Formula  Space group  System  Method  Normal displacement across the fault (positive for expansion) [Å]  Change in electron potential energy across the fault in the direction of the cation face [eV]
hexagonal GaP (gallium phosphide)  P6₃mc, No. 186  (0001) I3 (T2) stacking fault  DFT-r2SCAN  -0.035  0.006